Calculated properties

Crystal, System, Method, Remark, Result
bare Pt(111), "N atom (in NH2; bonded to 2 H, and to 2 Pt of the surface) of the adsorbed product of the step NH3 → NH2* + H* (NH3 dissociates at a bond to H), coverage 0.94 per nm²", r²SCAN+rVV10, the program warned about the relaxation's electronic state; the product may have lower forms, shortest N–H bond length 1.01 Å; maximum bond distance r_max(N–H) 1.02 Å; interatomic distance of the N-Pt bond (adsorbate to substrate) 2.06 Å; vertical offset Δz from the highest non-H atom of the pre-adsorption surface 1.6 Å
gas-phase dissociative electron attachment e⁻ + Fe(CO)4(NMe3) → Fe(CO)3(NMe3)⁻ + CO, -, B2GP-PLYP-D3(BJ)//ωB97X-D3(BJ), not checked against measurements; the double hybrid and the other functionals disagree, thermochemical threshold at 0 K 2.72 eV
wurtzite aluminum nitride, "C_N-Vac_Al pair, M_tot = 1 μ_B at q = +1, M_tot = 0 μ_B at q = 0, metastable state at q = +1", DD-r²SCAN, "it has rearranged away from the named sites; one charge is never the lowest (negative U); the same atoms are lower as another defect; the carrier moves to other atoms on the way, and a lower barrier may exist; such barriers missed their lab check, and real ones can be far lower", "Marcus hole-capture barrier, q = 0 0.67 eV"
the reaction Al(CH3)2Cl* → Al(CH3)Cl* + CH3* on Al/Cu-terminated θ-CuAl2(101), -, rev-vdW-DF2, -, "aluminum-carbon distance in the activated complex (bond being broken) 2.74 Å; absolute value of the transition-state imaginary frequency, frozen slab 76 cm-1; net charge on the adsorbate at the saddle point (Bader partitioning) -0.21 e; zero-point energy contribution to the forward activation barrier -0.01 eV"
"aqueous cleavage of the Si-O bond of SiF-O at a corner of the cube Si8O12, whose other corners bear H (a cluster model of SiO2) by HF2⁻", "3 extra explicit H2O, [etchant] = 1 M, associative pathway", ωB97M-V/C-PCM//B3LYP-D4, this method missed its lab check, "free energy of the pre-reaction complex with respect to the isolated reactants at 25 °C 36.9 kJ mol⁻¹; relative Gibbs energy of TS1 (Si-F formation, 25 °C, separated reactants taken as zero) 49.4 kJ mol⁻¹; ΔG(INT1, adduct) at 25 °C relative to separated reactants 26.5 kJ mol⁻¹; Gibbs free energy of TS2 (Si–F bond formation with H transfer) relative to the separated reactants at 25 °C 49.1 kJ mol⁻¹; free energy of intermediate 2 (an adduct) with respect to the isolated reactants at 25 °C 39.6 kJ mol⁻¹; free energy of adduct intermediate IM3 with respect to the isolated reactants at 25 °C 20.8 kJ mol⁻¹"
OH-terminated amorphous SiO2 (4.1 OH nm⁻²), "band of the bend of OH bonded to Si (the higher in wavenumber of 2 such; one mode per cell) at the reacting site after the step O-H* + SiMe3(OEt) → O-SiMe2(OEt)* + CH4, slab model with a cell area of 1.5 nm²", r²SCAN+rVV10, "such values missed their lab check in r2SCAN+rVV10; one small patch, and a learned potential made the glass; the product may have lower forms", harmonic frequency ω 1210 cm-1; harmonic vibrational frequency upon H-to-D isotopic substitution 885 cm-1
"diamond(111), with one H on each top C atom, after replacing 1.1 H per nm² by Cl", in-plane supercell area: 0.88 nm2, r²SCAN+rVV10, -, "mean net atomic charge (Bader) before modification, surface C that gains 1 added Cl neighbours 0.02 e; Q_Bader (mean, after modification) of surface C bonded to 1 added Cl 0.08 e; pre-modification average C–C back-bond distance (bonds that remain unbroken) at surface C sites that bind 1 added Cl 1.532 Å; final mean length of surviving C–C back bonds at surface C coordinated by 1 added Cl 1.533 Å"
gaseous SePhCl, name: chloro(phenyl)selenium, binary-encounter-Bethe (BEB) theory on G0W0 levels//ωB97X-D3(BJ), this method missed its lab check, total electron-impact ionization cross section at the peak 21.6 Å²
cubic yttria, "point defect Pd_i, in the most stable geometry along its diffusion pathway", HSE06, not checked against measurements, "charge-state +2 relaxation volume, Fermi level pinned to the valence band edge 10.0 Å³; V_rel (q = +2, EF = CBM) 19.2 Å³"
short-circuited ZrB2(0001)/Zn0.67Mg0.33O(0001)/ZrB2(0001) capacitor with a wurtzite film and B-terminated electrodes, "8-cation-layer monodomain film, minority cations ordered in zigzag chains, sharp interfaces, AlB2-structure ZrB2 electrodes strained to the film lattice", LDA on r²SCAN+rVV10 geometries, "the same calculation in r2SCAN+rVV10 missed its lab check; carriers spilled into the film in r2SCAN+rVV10, so barriers and fields reflect a pinned band edge, not the interface; includes any change in the interface's bonding", n-type SBH difference between polarization states (away from minus toward the electrode) -1.92 eV
zinc-blende ZnSe, "point defect F_Se, charge state +1, F relaxed off-center", r²SCAN, "rough, as a distortion around the defect is nearly unstable", on-site spring constant k_min of fluorine in the most compliant direction 1.4 eV/Å²; intermediate principal value of the onsite force-constant tensor Φii of the fluorine atom 3.1 eV/Å²; on-site spring constant k_max of fluorine in the direction of greatest stiffness 7.4 eV/Å²
EtSH adsorbed on bare amorphous HfO2, "molecular adsorption, coverage 0.84 nm⁻²", HSE06-D3//r²SCAN+rVV10, "not checked against measurements; one small patch, and a learned potential made the glass; at best metastable, as a reacted form is lower in r2SCAN+rVV10", "electronic adsorption energy ΔE_ads, exothermic negative -1.62 eV"
(10-14) facet of MgCl2, "reaction Mg(tfac)* + Cl* → Mg vacancy + MgCl(tfac)(g) (tfac = trifluoroacetylacetonate) at a top Mg atom (originally bonded to 5 Cl), in-plane supercell area: 1.56 nm2", RPBE//r²SCAN+rVV10, not checked against measurements, desorption energy (E_des) of the etch product 1.07 eV
F on O's site in amorphous In-Ga-Zn oxide (In:Ga:Zn = 1:1:2), "at an O site originally bonded to In at 2.04 Å, Zn at 2.07 Å, Zn at 2.10 Å, In at 2.17 Å", HSE06, a learned potential made the glass; not checked against measurements; one site in one model, "Fermi level, counted upwards from the conduction band minimum, at which the ion takes two electrons and parts into a neutral O vacancy and a distant ion (charge +1) 0.24 eV"
"bare tetragonal SrTiO3(001), TiO2-ended", "ordered monolayer of the sulfonic acid C12H26O3S (R-SO3H → RSO3* + H*, R = dodecyl, H* on a surface anion)", rev-vdW-DF2, this kind of calculation missed its lab check, "molecular areal density of lowest energy per molecule (candidates 2.2, 3.3 and 4.95) 3.30 molecules/nm²"
elementary reaction AlH3I(ads) + ZrI3(ads) → ZrHI3(ads) + AlH2I(ads) on the Al-terminated (110) surface of ZrAl3 (D0_23), -, harmonic transition-state theory on optB88-vdW//rev-vdW-DF2, the same calculation in rev-vdW-DF2 missed its lab check on barriers, "lg(kf/s⁻¹) at 200 °C, site-normalised, unit coverages 11.0; lg(kf/s⁻¹) at 300 °C, site-normalised, unit coverages 11.4; lg(kf/s⁻¹) at 400 °C, site-normalised, unit coverages 11.6; log10 of the reverse reaction rate per site in s⁻¹ at unit coverages and 300 °C 6.1"